Calculated properties

Formula	Symmetry	System	experiment	Theory	Remark	Result
tetragonal HfZr2N3	No. 139	-	-	PBEsol	-	electronic density of states near the Fermi level (within about 0.2 eV) 0.306 states/eV per atom; isotropic shear modulus μ (Hill approximation) 164.9 GPa; E_Hill 412.6 GPa; single-crystal elastic constant C11 487.4 GPa; single-crystal elastic constant C12 229.7 GPa; single-crystal elastic constant C13 111.5 GPa
LiCoTe2	R-3m	-	-	PBEsol	-	electronic density of states near the Fermi level (within about 0.2 eV) 0.497 states/eV per atom; Fermi-surface average of vF 2.770 10⁵ m/s
CsCl-type MgPd	Pm-3m	-	-	PBEsol	doubtful: the k-mesh, or the interpolation on it, may be too coarse	electronic density of states near the Fermi level (within about 0.2 eV) 0.452 states/eV per atom; Fermi-surface average of vF 7.765 10⁵ m/s
hcp La	P63/mmc	at 2 GPa	-	WC	-	electronic density of states near the Fermi level (within about 0.2 eV) 1.621 states/eV per atom
α-Sn	No. 227	under 2 GPa pressure	-	AM05	-	electronic density of states near the Fermi level (within about 0.2 eV) 0.047 states/eV per atom
Hf2Si	I4/mcm	-	-	PBE	-	electronic density of states near the Fermi level (within about 0.2 eV) 0.414 states/eV per atom
hcp Zn	-	under 5 GPa pressure	Zn (P63/mmc) at ambient pressure: plasma energy = 10.01 eV, plasma energy = 10 eV	BLYP	-	electronic density of states near the Fermi level (within about 0.2 eV) 0.210 states/eV per atom; Fermi-surface average of vF 13.54 10⁵ m/s; ħω_p (directional average) 8.906 eV; ab-plane unscreened plasma frequency 8.587 eV; intraband plasma energy for polarisation parallel to the c axis 9.511 eV; ρ × λ (directional average) 9.691 10⁻¹⁶ Ω m²
WCu2Pt	P4/mmm	-	-	r2SCAN	-	electronic density of states near the Fermi level (within about 0.2 eV) 1.046 states/eV per atom; Fermi-surface average of vF 3.044 10⁵ m/s; isotropic shear modulus μ (Hill approximation) 35.33 GPa; E_Hill 100.6 GPa; single-crystal elastic constant C11 301.2 GPa; single-crystal elastic constant C12 243.9 GPa
tetragonal LaIrSi3	No. 107	-	-	LDA	-	electronic density of states near the Fermi level (within about 0.2 eV) 0.324 states/eV per atom
WMoNSi	Pmm2	on the lattice of WMoCSi	-	PBE	-	electronic density of states near the Fermi level (within about 0.2 eV) 0.450 states/eV per atom; Fermi-surface average of vF 4.002 10⁵ m/s